Task: estimate the transition-state theory on r2SCAN+rVV10 result for the reaction O-H* + Hf(NMe2)4 → O-Hf(NMe2)3* + HNMe2 (Hf(NMe2)4 = tetrakis(dimethylamido)hafnium) at a full inhibitor layer of (dimethylamino)trimethylsilane (bound by SiMe3(NMe2) + H* → SiC3H9* + C2H7N; 3.1 per nm²) on (-111) facet of monoclinic HfO2 bearing 2.3 terminal and 2.3 bridging hydroxyl (OH) groups per square nanometer (1.31 nm² surface unit cell, gas-phase pressure of 10 Pa) (remark: not checked against measurements; from a constrained structure, not a true saddle; the final products' energy is unknown; with estimated vibrations).
Answer: lg(r_net / s⁻¹) per site, competing pathways excluded, T = 150 °C -53.9, lg(r_net / s⁻¹) per site, competing pathways excluded, T = 250 °C -45.3 and lg(r_net / s⁻¹) per site, competing pathways excluded, T = 350 °C -39.4

Task: estimate the transition-state theory on rev-vdW-DF2//r2SCAN+rVV10 result for the reaction RuCpEt(CO)2 → Ru(C5H5)Et(CO)* + CO* (RuCpEt(CO)2 = dicarbonyl(cyclopentadienyl)(ethyl)ruthenium) at a full inhibitor layer of acetylacetone (enol) (bound by Hacac → C5H7O2* + ½ H2; 2.5 per nm²), less one molecule per cell, on bare Ru(0001) (1.57 nm² cell, gas at 10 Pa) (remark: not checked against measurements; from a constrained structure, not a true saddle; the product can fall back, so it assumes a further step that takes 1 s; the top may be a constrained point on the way into the layer; with estimated vibrations).
Answer: lg(r_net / s⁻¹) per site, competing pathways excluded, T = 150 °C -3.1

Q: What does transition-state theory on rev-vdW-DF2//r2SCAN+rVV10 give for the reaction Hf(NMe2)4 → C8H23HfN4* + H* (by C-H scission; Hf(NMe2)4 = tetrakis(dimethylamido)hafnium) at a full inhibitor layer of (dimethylamino)dimethyl(3,3,3-trifluoropropyl)silane (bound by SiMe2(C2H4CF3)(NMe2) → SiC6H13NF3* + CH3*; 1.3 per nm²) on bare W(110) (1.48 nm² cell, gas at 10 Pa) (remark: not checked against measurements; an unconfirmed saddle; assumes that the H is carried off; the inhibitors move aside, over an unknown barrier; with estimated vibrations)?
A: The lg(r_net / s⁻¹) per site, competing pathways excluded, T = 150 °C is -1.4, the lg(r_net / s⁻¹) per site, competing pathways excluded, T = 250 °C is -2.4 and the lg(r_net / s⁻¹) per site, competing pathways excluded, T = 350 °C is -3.1.

Q: What does transition-state theory on optB88-vdW//r2SCAN+rVV10 give for the reaction [C5H7O2]* + Zr(NMe2)4 → NMe2* + [C5H7O2]Zr(NMe2)3* (Zr(NMe2)4 = tetrakis(dimethylamido)zirconium) at a full inhibitor layer of acetylacetone (enol) (bound by Hacac → C5H7O2* + ½ H2; 3.4 per nm²), less one molecule per cell, on bare TiN(100) (1.78 nm² cell, gas at 10 Pa) (remark: not checked against measurements; from a constrained structure, not a true saddle; other bonds change too; the product can fall back, so it assumes a further step that takes 1 s; the top may be a constrained point on the way into the layer; with estimated vibrations)?
A: The lg(r_net / s⁻¹) per site, competing pathways excluded, T = 150 °C is -18.1 and the lg(r_net / s⁻¹) per site, competing pathways excluded, T = 250 °C is -16.6.